Calculated properties

Ba3In2Sn3 (space group Cmcm) by r²SCAN+rVV10 => shear modulus 19 GPa, Young's modulus 47 GPa
NdCo9Si2 (space group I41/amd) by DFT (r2SCAN) => elongation of the equilibrium shape 1.062, flatness of the equilibrium shape 1, mean surface energy of the equilibrium shape 2.06 J/m², formation energy of a 5 nm particle 0.007 eV per atom, sphericity of the equilibrium shape 0.98
In2SiTe (space group I-42d) by r²SCAN+rVV10 => density 5.08 g/cm³, energy above competing phases 81 meV/atom, cohesive energy 3.29 eV/atom
(1 0 1)-oriented CsAu3Ga2 surface (space group Pnma) by DFT (r2SCAN) => work function 2.71 eV
V2CP MAX phase (space group P63/mmc), (10-10) surface by DFT (r2SCAN) => work function 4.78 eV
Ba4Mg (space group I4/mmm) by DFT (r2SCAN) => energy of formation -0.03 eV/atom
BeNi7Al16O32 (space group Cm) by r²SCAN+U => energy of formation -2.80 eV/atom
HfZr2N (space group Cmc21), element: Zr by DFT (r2SCAN) => mean screening shift of Zr 3d5/2 0.15 eV
(1 0 -1)-oriented Fe3Ni3B2 surface (space group P21) by DFT (r2SCAN) => surface energy 2.46 J/m2
BaGd2ZnO5 (space group Pnma) by hybrid DFT (HSE06) => calculated band gap 4.57 eV
(1 1 4)-oriented Nb7W surface (space group I4/mmm) by DFT (r2SCAN) (remark: on (114)) => barrier to splitting gaseous H2O in r2SCAN 0.00 eV
Ni3B (space group Pnma), P in an interstitial position by DFT (r2SCAN) => change of the cell's net moment with one P atom added 0.00 μB